Simulation summary

compound  symmetry  system  theory  remark  result
tantalum substituting for hafnium near the interface of amorphous HfO$_2$ on amorphous SiO$_2$  -  at a depth of 0.1 Å in amorphous HfO$_2$ from interface 2, 7-fold coordinated by O  TASK  one site in one model; a metastable level in HSE06; includes a wider rearrangement of the stack; the same calculation in HSE06 missed its lab check  transition level above valence band of amorphous HfO2 (+1/0) 3.87 eV; transition level above valence band of amorphous HfO2 (0/-1) 3.81 eV
CuAl  #12  complex of the fluorine interstitial and a vacant copper site, Cu vacancy at the 4i site, nearest neighbor Al at 2.38 Å, β = 125°  r²SCAN + defect scattering theory  not checked against measurements  residual resistivity in the dilute limit (averaged over directions) 16.0 μΩ cm per at.%; residual resistivity in the dilute limit (along a) 19.3 μΩ cm per at.%; residual resistivity in the dilute limit (along b) 14.4 μΩ cm per at.%; residual resistivity in the dilute limit (along c) 13.0 μΩ cm per at.%
monoclinic Ga$_2$O$_3$  -  complex of a nitrogen-for-oxygen substitution and a vacant gallium site, with the Ga site 4-coordinated by O (⟨d⟩ = 1.84 Å) and the O site 3-coordinated by Ga (⟨d⟩ = 1.87 Å), net spin moment 1 μ_B at q = -1, 0 μ_B at q = -2, q = -1 metastable  HSE06 + one-dimensional multiphonon theory  one charge is never the lowest (negative U); the host also self-traps holes; from an extrapolated curve; near or past the s-wave limit, so it only shows fast capture; depends on where the coupling is taken; such values missed their lab check badly, and real capture can be far faster  direct multiphonon capture cross-section at 300 K (hole capture at charge -2) 2.5e-14 cm²; direct multiphonon capture cross-section at 150 K (hole capture at charge -2) 2.4e-14 cm²; direct multiphonon capture cross-section at 450 K (hole capture at charge -2) 3.5e-14 cm²; direct multiphonon capture coefficient at 300 K (hole capture at charge -2) 1.5e-07 cm³/s; activation energy of the capture cross-section near 300 K (hole capture at charge -2) 0.01 eV
Ca-doped InP (F-43m, 6.1×10²⁰ cm⁻³, 3.12% of In sites substituted)  -  periodically arranged neutral impurities, cell dimensions from r2SCAN+rVV10 for the undoped crystal, no spin-orbit interaction  TASK on r²SCAN geometries  the same calculation in HSE06 missed its lab check  rise of the absorption edge (undoped host with as many holes in rigid bands) 0.329 eV; optical effective mass (undoped host with as many holes in rigid bands) 0.497 m_e; unscreened plasma energy (undoped host with as many holes in rigid bands) 1.30 eV
Mo(110)(2×1)-O at half-monolayer coverage, threefold-hollow sites  -  one impact of a neutral 25 eV Kr atom, incident along the normal, on a line that passes 0.97 Å from Mo 0.1 Å below the top and 1.70 Å from Mo at the top, slab at 0 K, at the moment of the greatest force on the projectile  r²SCAN molecular dynamics  one trajectory, not a mean  force on the projectile 36.5 eV/Å; distance from the projectile to the nearest Mo atom 1.80 Å; depth of the projectile (below the host's highest atom, negative above it) -1.29 Å; kinetic energy of the projectile 10.11 eV
IrAl(110)/O-terminated α-quartz SiO$_2$(0001) coincidence interface with Cl substituted on Ir sites  -  1.27 nm² of interface per solute atom, surface cell ratio 10:6, relative rotation 0°, residual SiO$_2$ strain 1.4% / -0.6%  r2SCAN meta-GGA  this method missed its lab check; an idealized interface, with no sites tried inside the SiO2; the partner has distorted; the host has moments that may be an artifact; the fracture surfaces are metastable; a lower, rearranged form isn't counted; the conductor would break within itself first; the bare oxygen-rich face may have a lower form  Rice-Wang change in the work of separation per solute atom (negative if embrittling) (solute on the IrAl fracture surface) -1.98 eV; change in the work of separation per area (solute on the IrAl fracture surface) -0.25 J/m²
amorphous In-Ga-Zn oxide (In:Ga:Zn = 2:3:1)  -  O atom (neighbours In at 2.06 Å (which has 6 O), In at 2.09 Å (4 O), In at 2.12 Å (6 O); 3.33 Å from the defect) at an O vacancy with one H 4.0 Å away (charge 0; as H on metal; the missing O was bonded to 2 In and 2 Ga; the metals nearest to the vacant site are In at 1.7 Å, Zn at 1.8 Å, Ga at 2.2 Å, Ga at 3.2 Å and Ga at 3.6 Å)  HSE06 on r²SCAN geometries  not checked against measurements; a learned potential made the glass; it may ionize in a larger cell; this form is never the stable one in HSE06  isotropic ¹⁷O hyperfine coupling -58.5 MHz; principal ¹⁷O hyperfine value (smallest in size) -47.8 MHz; principal ¹⁷O hyperfine value (middle in size) -47.9 MHz; principal ¹⁷O hyperfine value (largest in size) -79.6 MHz
hexagonal La$_2$O$_3$  -  complex of a zirconium-for-lanthanum substitution and the hydrogen interstitial, charge 0, C1 but nearly Cs symmetry, local vibrational mode: the 4th highest of 5, mostly of atoms other than the defect's H  r2SCAN meta-GGA  the structure may be metastable in r2SCAN  share of the mode's kinetic energy (on an O 2.63 Å from the defect's H) 0.32; share of the mode's kinetic energy (on a nearby O, the highest in share of 5 such) 0.19; share of the mode's kinetic energy (on a nearby O, the 2nd highest in share of 5 such) 0.17; share of the mode's kinetic energy (on a nearby O, the 3rd highest in share of 5 such) 0.09; share of the mode's kinetic energy (on a nearby O, the 4th highest in share of 5 such) 0.08; share of the mode's kinetic energy (on a nearby O, the 5th highest in share of 5 such) 0.07
O vacancy with added 2 H near the interface of SiO2 on the polar faces of 4H-SiC  -  depth 2.6 Å in a-SiO$_2$ from interface 1, on Si-face 4H-SiC (0001)  HSE06 hybrid DFT  one site in one model; includes a wider rearrangement of the stack; its rebonding leaves an atom further out short of a bond; not checked against measurements  binding energy (positive if bound) relative to 2 free H atoms (charge +2 before and after) 5.66 eV; binding energy (positive if bound) relative to 2 free H atoms (Fermi level at the VBM of 4H-SiC) 5.66 eV
cubic Y$_2$O$_3$  -  tin-for-yttrium substitution, charge -2, spin 1/2, on the Y site with 6 O at a mean 2.28 Å, about C3 symmetry, nucleus: O with 4 Y at 2.26 to 2.32 Å, 4.64 Å from the atom with the most spin, mean of 3 alike  HSE06 hybrid DFT  this charge is never the stable one  isotropic ¹⁷O hyperfine coupling a -0.87 MHz; axial ¹⁷O hyperfine coupling b (A∥ = a + 2b) -0.20 MHz; quadrupole coupling eQVzz/h of ¹⁷O -0.81 MHz; field-gradient asymmetry η 0.36; net spin on the atom (in its Voronoi cell) 0.002 electrons; net p spin on the atom (in its PAW sphere) 0.001 electrons
a-Ga-Zn-O (cation ratio Ga:Zn = 5:1)  -  Ga atom (with a share of the trapped electrons; neighbours O at 1.86, 1.97 and 1.98 Å; nearest metal Ga at 2.51 Å; 1.26 Å from the defect) at an O vacancy (charge 0; the missing O was bonded to 3 Ga; nearest metals Ga at 1.3 Å, Ga at 1.4 Å, Ga at 3.0 Å, Ga at 3.2 Å and Ga at 3.5 Å)  LAK ΔSCF on r²SCAN geometries  not checked against measurements; a learned potential made the glass; includes a lasting rearrangement of the glass  core-level Ga 2p binding-energy shift (relative to its element's mean in the defect-free film) -0.22 eV
gaseous ZrS  -  name: zirconium monosulfide  binary-encounter-Bethe (BEB) theory on G0W0 levels//ωB97X-D3(BJ)  not checked against measurements; a ground state's spin is unsure; spin-contaminated  peak total electron-impact ionization cross section 11.3 Å²; electron energy at the peak of the ionization cross section 50 eV
alpha-Al$_2$O$_3$  #167  cobalt interstitial, charge +1, spin 1, about S6 symmetry, nucleus: Al with 6 O at 1.84 to 1.97 Å, 3.68 Å from the atom with the most spin, mean of 6 alike  r²SCAN on HSE06 geometries  the isotropic part lacks core polarization  isotropic ²⁷Al hyperfine coupling a 2.38 MHz; axial ²⁷Al hyperfine coupling b (A∥ = a + 2b) 0.50 MHz
wurtzite ZnO with 16.7% Na and 16.7% B on the cation sublattice  -  zero stress, one Zn$_{32}$Na$_8$B$_8$O$_{48}$ special quasirandom structure (SQS)  HSE06 hybrid DFT  the same calculation in r2SCAN+rVV10 missed its lab check  optical permittivity perpendicular to c 3.25; optical permittivity along c 3.32
Ga dangling bond with two As and one O back-bond near the Al$_2$O$_3$/cation-terminated In$_{0.5}$Ga$_{0.5}$As(001) interface  -  0.5 Å into the In0.5Ga0.5As from interface 1, the upper cation-terminated (001) face of In0.5Ga0.5As against Al2O3, total charge 0, reaction: Ga• + HCl → Ga-Cl + H  r²SCAN+rVV10  one path at one site in one model; an end point may not be fully relaxed; not checked against measurements  reaction energy from separated reactants to separated products 0.26 eV
Si(111) with a single hydrogen atom chemisorbed on each first-layer silicon atom  -  etch step (*Si)GeCl3 + HF(g) + H2O(g) → *SiH + GeCl3F(g) + H2O(g) (HF breaking the last Ge-Si back bond, with H2O as the proton's relay), simulation box with 1.15 nm² in-plane area  transition-state theory on HSE06-D3(BJ)//r²SCAN+rVV10 with a ωB97M-V cluster correction  r2SCAN+rVV10 missed its lab check on barriers  log10 of the rate constant of crossing the barrier in s⁻¹ (from the adsorbed state, 25 °C) -38.5; log10 of the rate constant of crossing the barrier in s⁻¹ (from the adsorbed state, 250 °C) -17.4; log10 of the rate constant of crossing the barrier in s⁻¹ (from the adsorbed state, 600 °C) -6.3